We ran BSE on r2SCAN on rutile magnesium fluoride and found that its linear dichroism of the F K edge is 0.62 Mb and its depth of the F K edge's first peak under the conduction band by the Bethe-Salpeter equation is 0.6 eV. When nitrogen trifluoride (NF3) (R3m, rhombohedral) is calculated with BSE on r2SCAN, the linear dichroism of the F K edge is 2.97 Mb and the depth of the F K edge's first peak under the conduction band by the Bethe-Salpeter equation is 8.6 eV. When CF4 (I-43m) is calculated with BSE on r2SCAN, the linear dichroism of the F K edge is 0.00 Mb and the depth of the F K edge's first peak under the conduction band by the Bethe-Salpeter equation is 5.5 eV. We ran BSE on r2SCAN on alpha-Ba2ZrF8 and found that its linear dichroism of the F K edge is 1.14 Mb and its depth of the F K edge's first peak under the conduction band by the Bethe-Salpeter equation is 3.4 eV. When CsGaSO3Cl3F (P1, triclinic) is calculated with BSE on r2SCAN, the linear dichroism of the F K edge is 9.11 Mb and the depth of the F K edge's first peak under the conduction band by the Bethe-Salpeter equation is 4.0 eV. We ran BSE on r2SCAN on silicon monofluoride (SiF) (P-3m1, trigonal) and found that its linear dichroism of the F K edge is 1.51 Mb and its depth of the F K edge's first peak under the conduction band by the Bethe-Salpeter equation is 0.5 eV.